First-principles data

Task: estimate the r²SCAN+U+rVV10 result for MnCl3 (C2/c).
Answer: E_f -1.18 eV atom⁻¹